Calculated properties

bare ruthenium(0001), reaction C8H18O3P* → C8H17* + HO3P* at a full inhibitor layer of octylphosphonic acid (bound by OctPO3H2 → PC8H18O3* + ½ H2; 5.7 per nm²), 1.57 nm² cell / transition-state theory on optB88-vdW//r2SCAN+rVV10 (remark: r2SCAN+rVV10 missed its lab check on layers' densities and losses; with estimated vibrations) / lg(k_forward/s⁻¹) at 250 °C: -15.0
bare platinum(111), reaction C2H3O2* → C2H2O + HO* at a full inhibitor layer of acetic acid (bound by AcOH → C2H3O2* + ½ H2; 7.2 per nm²), 1.67 nm² cell / transition-state theory on optB88-vdW//r2SCAN+rVV10 (remark: r2SCAN+rVV10 missed its lab check on layers' densities and losses; a higher saddle may lie on the way; the saddle may be that of another motion; with estimated vibrations) / lg(k_forward/s⁻¹) at 250 °C: -17.7
bare TiN(100), reaction C2H5S* → C2H4 + S* + H* at a full inhibitor layer of ethanethiol (bound by EtSH → C2H5S* + ½ H2; 5.0 per nm²), 1.78 nm² cell / transition-state theory on optB88-vdW//r2SCAN+rVV10 (remark: r2SCAN+rVV10 missed its lab check on layers' densities and losses; with estimated vibrations) / lg(k_forward/s⁻¹) at 250 °C: -8.0
hydroxylated monoclinic HfO2(-111), with 2.3 terminal OH and 2.3 bridging OH per nm², reaction C4H9S* → C4H8 + S* + H* at a full inhibitor layer of butanethiol (bound by BuSH + OH* → C4H9S* + H2O; 3.8 per nm²), 1.31 nm² cell / transition-state theory on HSE06-D3(BJ)//r2SCAN+rVV10 (remark: r2SCAN+rVV10 missed its lab check on layers' densities and losses; with estimated vibrations) / lg(k_forward/s⁻¹) at 250 °C: -14.3
native oxide of tungsten, modeled as amorphous WO₃ with 4.1 OH per nm², reaction C5H13O2Si* + H* → C3H8 + C2H6O2Si* at a full inhibitor layer of trimethoxy(propyl)silane (bound by Si(nPr)(OMe)3 + H* → SiC5H13O2* + CH4O; 2.0 per nm²), 1.46 nm² cell / transition-state theory on optB88-vdW//r2SCAN+rVV10 (remark: r2SCAN+rVV10 missed its lab check on layers' densities and losses; a higher saddle may lie on the way; a lower path may exist; one patch of a glass that a learned potential made; with estimated vibrations) / lg(k_forward/s⁻¹) at 250 °C: -6.7